Simulation summary

Within GGA-PBE, Sn substituting for P (site 1 of 2) in Al3InGa2P3As3 (Cm) (1 in 9) (remark: doubtful: it includes the strain energy of another functional's geometry) is found to have a substitutional energy of 2.21 eV. O substituting for N (next to 1 Ge and 2 Si) in GeSi5N8 (I-4) (1 in 16) was studied in MS2 (remark: doubtful: it includes the strain energy of another functional's geometry), where its substitutional energy equals -0.04 eV. The Cd_{In} defect (next to 1 P and 3 Sb) in In₃PSb₂ (P3m1) (1 in 12) was studied in PBE+D3(BJ), where its substitutional energy equals 0.43 eV. The Ga_{Si} defect (site 1 of 3) in Ge₄Si₃C (R3m) (1 in 12) was studied in vdW-DF-cx (remark: doubtful: it includes the strain energy of another functional's geometry), where its substitutional energy equals -0.72 eV. The Bi_{Te} defect (next to 3 Hg and 1 Zn) in ZnHgCd₂Te₄ (P3m1) (1 in 16) was studied in GGA-PBEsol, where its substitutional energy equals 1.21 eV. Within PET-OMat-S (machine-learned potential), the Cd_{Na} defect in TiCu₃NaSe₄ (P-43m) (1 in 4) is found to have a substitutional energy of 2.07 eV. Al substituting for W in TaWS4 (P-6m2) (1 in 4) was studied in optB88-vdW, where its substitutional energy equals 2.48 eV. The B_{C} defect in Y₂CH₂ (P-3m1) (1 in 6) was studied in vdW-DF-C09 (remark: doubtful: it includes the strain energy of another functional's geometry), where its substitutional energy equals 1.60 eV.